We ran r2SCAN on HgK2Np3O12 (No. 12) and found that its splitting between the top valence band and the next same-spin band is 0.39 eV and its ΔE to VB top of opposite spin is 0.34 eV.
We ran r²SCAN+rVV10 on Rb4BiPu3Se8 (R-3m) and found that its splitting between the top valence band and the next same-spin band is 0.00 eV and its ΔE to VB top of opposite spin is 1.12 eV.
When Mg30O32VZn (No. 123) is calculated with r²SCAN+U, the splitting between the top valence band and the next same-spin band is 0.00 eV and the ΔE to VB top of opposite spin is 2.86 eV.
When Cl6CsPbPu (No. 1) is calculated with r²SCAN+rVV10, the splitting between the top valence band and the next same-spin band is 0.17 eV and the ΔE to VB top of opposite spin is 2.16 eV.
We ran r²SCAN+rVV10 on K2ReBr6 (C2/m) and found that its splitting between the top valence band and the next same-spin band is 0.10 eV.
We ran r²SCAN+U on K3O6Sr2U (No. 12) and found that its splitting between the top valence band and the next same-spin band is 1.54 eV and its ΔE to VB top of opposite spin is 1.48 eV.
When BaMn2O3 (Immm) is calculated with r²SCAN+U, the splitting between the top valence band and the next same-spin band is 0.29 eV.
When BiFeO3 (No. 6) is calculated with r²SCAN+U, the splitting between the top valence band and the next same-spin band is 0.00 eV.
When LaLi3Np2S6 (No. 12) is calculated with r2SCAN, the splitting between the top valence band and the next same-spin band is 0.00 eV.
When AlFeO3 (No. 62) is calculated with r²SCAN+U, the splitting between the top valence band and the next same-spin band is 0.00 eV.
When F7LiYb2 (No. 35) is calculated with r2SCAN, the splitting between the top valence band and the next same-spin band is 0.02 eV.
We ran r2SCAN on Eu(OH)I (C2/m) and found that its splitting between the top valence band and the next same-spin band is 0.00 eV.
We ran r²SCAN+rVV10 on HgNpO8Te2 (No. 12) and found that its splitting between the top valence band and the next same-spin band is 0.60 eV.
When LiCoCrO4 (C2/c) is calculated with r²SCAN+U, the splitting between the top valence band and the next same-spin band is 0.00 eV.
We ran r²SCAN+U on CrO4Sb (No. 14) and found that its splitting between the top valence band and the next same-spin band is 0.00 eV.
We ran r²SCAN+U+rVV10 on Br5CaCsMn (No. 15) and found that its splitting between the top valence band and the next same-spin band is 0.00 eV.